Computed values

DFT (r2SCAN) run on Pb2TiSnO6 (P4mm, #99) finished: net magnetic moment = 0.0 μB per atom
DFT (r2SCAN) run on AlGe3O8 (Immm) finished: net magnetic moment = 0.0 μB per atom
DFT (r2SCAN) run on W3Ni3B2 (P-62m, #189) finished: net magnetic moment = 0.0 μB per atom
r2SCAN+rVV10 run on bismuth antimonide (BiSb) (Imm2, #44) finished: net magnetic moment = 0.0 μB per atom
DFT (r2SCAN) run on Ra2ThPt2Au4 (P-3m1, #164) finished: net magnetic moment = 0.0 μB per atom
optB86b-vdW run on PdBi2 (I4/mmm, #139) finished: net magnetic moment = 0.0 μB per atom
optB86b-vdW run on mitrofanovite Pt3Te4 (R-3m, #166) finished: net magnetic moment = 0.0 μB per atom
r2SCAN+rVV10 run on Th2Te3 (Pnma) finished: net magnetic moment = 0.0 μB per atom
DFT (r2SCAN) run on Ba4Pb3Ti4Nb4O24 (P-42m, #111) finished: net magnetic moment = 0.0 μB per atom
DFT (r2SCAN) run on Be4Te3Se (P-43m, #215) finished: net magnetic moment = 0.0 μB per atom
r2SCAN+rVV10 run on thallium arsenic selenide (Tl3AsSe3) (P2_13, #198) finished: net magnetic moment = 0.0 μB per atom
r2SCANh run on BiSbB6O12 (P2, #3) finished: net magnetic moment = 0.0 μB per atom